formula, symmetry, case, method, remark, result
"fluorinated α-Al2O3(0001), θ(F) = 15.3 nm⁻²", -, "ligand transfer F* + SiCl3(CH3) → Cl* + SiFCl2(CH3), which hands Cl to a top Al atom (originally bonded to 3 O and 3 F), 1.37 nm^2 surface supercell", r²SCAN+rVV10, not checked against measurements, "adsorption energy of the reactant in the initial state, negative when bound -0.33 eV; reaction energy from the separated reactants to the separated products, in the surface's lowest form found 0.63 eV"
gas-phase reaction MoF5(OtBu) → MoF5 + OtBu, -, -, r²SCAN-D4//PBE0-D3(BJ), not checked against measurements, bond strength as the dissociation enthalpy at T = 298 K 304.8 kJ mol⁻¹
gaseous TiO(OH), -, name: hydroxooxotitanium, ωB97M-V//ωB97X-D3(BJ), "not checked against measurements; a ground state's spin is unsure; not a one-electron transition, so may not be a spectrum's first strong band", first VDE of the corresponding monoanion 1.10 eV
2H-molybdenum(IV) sulfide, P6_3/mmc, "nickel-on-molybdenum substitution, chemical potentials referenced to the elemental phases", r²SCAN+rVV10 with HSE06 band edges, a lower state may be missing; not checked against measurements, defect formation energy with EF halfway between the VBM and CBM 4.58 eV; equilibrium charge state for a mid-gap Fermi level -1 e
"SiO2 (amorphous, Si-CH3 coverage 4.1 nm⁻²)", -, "etch step (*O)2Si(CH3)2 + HCl(g) → (*O)SiCl(CH3)2 + *OH (HCl breaking the Si-O back bond), Si center, neighbors before reaction O (1.64 Å), O (1.65 Å), C (1.84 Å) and C (1.85 Å), scission of the 1.65 Å bond, 1.45 nm² cell", HSE06-D3(BJ)//r²SCAN+rVV10 with a CCSD(T) cluster correction, r2SCAN+rVV10 missed its lab check on barriers; may include the release of crowding strain; one patch of a glass that a learned potential made; one site of one small amorphous model, activation energy from the adsorbed state 1.55 eV; ΔETS vs. isolated reactants 1.26 eV; reverse activation barrier 0.80 eV
"amorphous multicomponent oxide with In, Ga and Zn cations in a mole ratio of 3:1:1", -, "Zn atom (bonded to 4 O at 1.88 to 2.09 Å), quenched, defect-free, sample ID 1", r2SCAN, such values missed their lab check; a learned potential made the glass, ⁶⁷Zn quadrupole coupling C_Q (eQV_zz/h) 21.2 MHz; asymmetry ηQ of the quadrupole coupling tensor 0.18
"amorphous multicomponent oxide with In, Ga and Zn cations in a mole ratio of 1:2:1", -, "In atom (neighbours O at 2.09, 2.11, 2.15, 2.17 and 2.34 Å; nearest metal Ga at 3.04 Å; 4.82 Å from the defect) at an O vacancy (charge +1; the missing O was bonded to 1 In, 1 Ga and 1 Zn; nearest metals Ga at 2.0 Å, Zn at 2.0 Å, In at 2.9 Å, Ga at 3.1 Å and Ga at 3.2 Å)", HSE06 on r²SCAN geometries, a learned potential made the glass; this form is never the stable one in HSE06, integrated s spin density within the atom's PAW sphere 0.004 electrons; p spin population ρp inside the atom's PAW sphere 0.000 electrons; d component of the site-projected spin magnetisation (PAW sphere) 0.000 electrons
Li atom adsorbed on the Al/Li-terminated (111) surface of L1_2 Al3Li, -, top atoms rearranged into the most stable geometry found in the bulk-terminated surface cell, r²SCAN + transition-state theory with r²SCAN vibrations, this method missed its lab check on pure metals' adatoms; this form of the face wouldn't be stable in equilibrium, log10 of the [10-1]-direction defect diffusion coefficient in cm²/s at 300 °C -4.5
CHCHCHCHCC* + O* -> CHCCHCHCC* + OH* on Mo (110), -, -, harmonic transition-state theory on RPBE//rev-vdW-DF2, "a lower path, on which other bonds change too, may exist", "log10(kf/s⁻¹) at 200 °C, per site at unit coverages -4.5; log10(kf/s⁻¹) at 300 °C, per site at unit coverages -1.4; log10(kf/s⁻¹) at 400 °C, per site at unit coverages 0.8; log10 of the reverse rate constant in s⁻¹ at 300 °C, per site at unit coverages -0.5"
I-atom loss on electron ionization of gaseous SiF2I2 (products: SiF2I⁺ + I + 2 e⁻), -, -, r²SCAN-D4//ωB97X-D3(BJ), not checked against measurements, thermochemical threshold Eth(0 K) 11.34 eV
"hydroxylated (111) surface of bixbyite-type Y2O3, bearing 3.1 bridging OH groups per square nanometre", -, "reaction O-H* + MoO2Cl2 → O-MoO2Cl* + HCl (first ligand exchange), periodic surface cell, 1.94 nm²", ωB97M-V//r²SCAN+rVV10, not checked against measurements, "ΔE_ads before reaction (negative if bound) -2.90 eV; energy change on going from the separated reactants to the separated products -1.06 eV; E_rxn at the most stable site found (separated products vs. separated reactants) -1.36 eV; energy of reaction from isolated reactants to adsorbed products, before any product desorbs -1.40 eV; energy of desorption of the gaseous product 0.35 eV"
perovskite-phase SrTiO3 with La occupying 1 of the Sr sites and Al occupying 1 of the Ti sites in 4 formula units, -, "lowest arrangement found, (001) film clamped to the lattice of SrRuO3, space group P1, pseudocubic axes a ≤ b", PBEsol, "not checked against measurements; for one orientation of the dopants; the cell is polar, so this may be a frozen ferroelectric's response; omits the quantum motion that keeps real SrTiO3 non-polar; includes local shifts around the defects", ionic polarization P_ion (nominal charges) 6.0 μC cm⁻²
C2H5* + O* -> C2H4* + OH* on Ru (0001), -, -, r²SCAN+rVV10//rev-vdW-DF2, the same calculation in rev-vdW-DF2 missed its lab check, transition-state energy relative to the separately adsorbed reactants 1.31 eV
amorphous In2O3, -, "In atom (bonded to 6 O; 3.98 Å from the defect) at interstitial H (charge -1; as a hydroxyl; nearest metals In at 2.5 Å, In at 2.5 Å, In at 2.6 Å, In at 2.8 Å and In at 2.8 Å)", r2SCAN, "not checked against measurements; a learned potential made the glass; it may ionize in a larger cell; metals trap two of the electrons, and in HSE06 such forms are almost never as stable as charge +1; includes a lasting rearrangement of the glass; without the cell's charged background, about 0.2 eV higher per unit of positive charge; with the core hole its sign may differ", initial-state In 1s binding energy relative to the average for indium in the defect-free film 0.07 eV; initial-state indium 1s core-electron binding energy minus that of the same atom without the defect 0.10 eV
near-interface Mg_Ga plus H in an a-Al2O3/a-InGaZnO4 stack, -, "within non-crystalline InGaZnO4, 2.3 Å from interface no. 1", HSE06, one site in one model; a metastable level; includes a wider rearrangement of the stack; this method missed its lab check, (+2/+1) charge transition level above the VBM of amorphous InGaZnO4 1.92 eV; (+1/0) charge transition level above the VBM of amorphous InGaZnO4 0.65 eV
dissociation of adsorbed CH2N into CH2* and N* on Si-terminated C54 TiSi2(111), -, -, rev-vdW-DF2, -, r(C···N) of the scissile bond in the transition structure 2.00 Å; modulus of the imaginary harmonic frequency of the transition structure on a rigid slab 436 cm⁻¹; q_Bader(ads) at the TS -2.30 e; zero-point energy contribution to the forward activation barrier -0.09 eV
Σ27 (115)[1-10] symmetric tilt grain boundary in fluorite CoSi2, -, -, r²SCAN + Landauer transport, this method missed its lab check on pure metals' clean boundaries, RA 1.33 fΩ m²; mean probability of electron backscattering at the interface 51.5 %; areal Landauer conductance 0.3856 ×10¹⁵ S/m²
InGaZnO4 (indium gallium zinc oxide), P2/m, "hafnium-on-indium substitution neighboring a hafnium-on-indium substitution, row-ordered Ga/Zn, charge state +2, at the In site coordinated by 6 O (2.17–2.23 Å)", r2SCAN, such values missed their lab check, "initial-state O 1s core-level binding-energy shift relative to the perfect crystal, averaged over 2 atoms 1.3 Å from the defect center 0.53 eV; initial-state O 1s core-level binding-energy shift relative to the perfect crystal, averaged over 2 atoms 2.6 Å from the defect center 0.47 eV; initial-state O 1s core-level binding-energy shift relative to the perfect crystal, averaged over 2 atoms 2.8 Å from the defect center 0.47 eV; initial-state O 1s core-level binding-energy shift relative to the perfect crystal, averaged over 2 atoms 3.1 Å from the defect center 0.69 eV; initial-state O 1s core-level binding-energy shift relative to the perfect crystal, averaged over 2 atoms 3.4 Å from the defect center 0.46 eV; initial-state O 1s core-level binding-energy shift relative to the perfect crystal, averaged over 2 atoms 3.6 Å from the defect center 0.43 eV"
gas-phase abstraction Co(tmeda)Cl2 + H → Co(CH3N(CH3)CH2CHN(CH3)CH3)Cl2 + H2, -, tmeda: tetramethylethylenediamine, PBE0-D3(BJ)//ωB97X-D3(BJ), "the same calculation in ωB97M-V missed its lab check on activation energies; spin-contaminated; part of the path wasn't followed, so the barrier may be higher", activation enthalpy ΔH‡ at 298 K for the triplet pathway from isolated reactants 17.0 kJ mol⁻¹
amorphous In-Ga-Zn oxide (In:Ga:Zn = 1:4:1), -, "O atom (bonded to 2 Ga and 1 Zn; 3.32 Å from the defect) at interstitial H (charge +1; as a hydroxyl; nearest metals Ga at 2.5 Å, Zn at 2.5 Å, In at 3.0 Å, Ga at 3.4 Å and In at 3.4 Å)", LAK on r²SCAN geometries, such values missed their lab check; a learned potential made the glass, ¹⁷O quadrupole coupling constant (C_Q) 6.14 MHz
"short-circuited Rh/BaTiO3/Rh heterostructure (tetragonal P4mm film, all layers (001)-oriented)", -, "17 cation planes thick, ending in TiO2, fcc Rh strained to fit the film, abrupt single-domain model", PBEsol on r²SCAN+rVV10 geometries, "the same calculation in HSE06 missed its lab check; carriers spilled into the film in r2SCAN+rVV10, so barriers and fields reflect a pinned band edge, not the interface", electron Schottky barrier height with polarization pointing away from the interface 0.24 eV; electron barrier height for polarization directed toward the interface -0.30 eV; hole Schottky barrier height with polarization pointing away from the interface 1.57 eV; p-type SBH (polarization into the interface) 2.11 eV
the second intermediate in the aqueous cleavage of the Si-Ge bond of Si(GeH3)(OH)2-GeH3 (a cluster model of SiGe) by HF with HCl, -, "3 further explicit waters, etchant at 1 mol/L, its parts already together, associative path; at this point: with the bond broken and a new group on the center", ωB97M-V/SMD//B3LYP-D4, -, intrinsic atomic orbital (IAO) charge on the Si center 1.60 e; IAO atomic charge on the departing Ge atom -0.31 e; Si-F Wiberg bond order (new bond) 0.62
asymmetric (1 -3 -1)/(-4 2 -1) GB with 78° misorientation in MnP-type RhSi, -, -, r²SCAN + Landauer transport, this method missed its lab check on pure metals' clean boundaries; a lower structure may exist, RA 5.13 fΩ m²; 1 − T̄ for electrons incident from the (1 -3 -1) grain (T̄ = mean transmission probability) 70.5 %; 1 − T̄ for electrons incident from the (-4 2 -1) grain (T̄ = mean transmission probability) 56.3 %; areal Landauer conductance 0.1236 ×10¹⁵ S/m²
"interstitial La in PSG, P/Si = 0.125", -, "total charge +1, EF halfway between the band edges, sample mean over cells with the metal at each cell's lowest-energy site", HSE06 on r²SCAN geometries, not checked against measurements; the glass is a bond-switching model, solution energy relative to an isolated La atom -7.06 eV